Calculated properties

Calculations on SnEt4 adsorbed on α-cristobalite SiO2(101) with 4.9 single silanols per nm² (associative (non-dissociative) adsorption at 0.61 nm⁻²) with r²SCAN+rVV10 yield a closest-contact distance between adsorbate C and surface H atoms not bonded to each other of 2.39 angstrom.